Calculated properties

zinc-blende cadmium sulfide, at a pressure of 2 GPa; GGA-PBEsol; lattice constant a: 5.774 Å; D_calc: 4.984 g/cm³; average nearest-neighbor distance ⟨d_NN⟩: 2.500 Å; minimum distance from S to its nearest neighbors: 2.500 Å; distance from sulfur to the furthest atom in its first coordination sphere: 2.500 Å; ΔV/V_0: -3.061 % [lab value: CdS (cubic, F-43m) at ambient pressure: density 4.82 g/cm³; CdS (β (cubic), F-43m) at ambient pressure: a = 5.818 Å]
Bi2O2Se (bismuth oxyselenide) (I4/mmm), uniaxial strain ∥ [001]: -2.4%; PET-OMat-S+D3(BJ) (machine-learned potential); lowest zone-center optical phonon frequency (negative if imaginary): 65.87 cm⁻¹